crystal; symmetry; system; functional; result
AgNiSn2; P-3m1; -; PBEsol; "density of states within about 0.2 eV of the Fermi level 0.422 states/eV per atom; mean Fermi velocity 7.789 10⁵ m/s"
WAs; I4_1md; in the TaAs lattice; PBE; "density of states within about 0.2 eV of the Fermi level 0.735 states/eV per atom; mean Fermi velocity 3.571 10⁵ m/s"
Pd3Ni3Cd2N2; P4mm; -; PBEsol; density of states within about 0.2 eV of the Fermi level 0.616 states/eV per atom
SrMgCuSb2; P3m1; -; PBEsol; density of states within about 0.2 eV of the Fermi level 0.445 states/eV per atom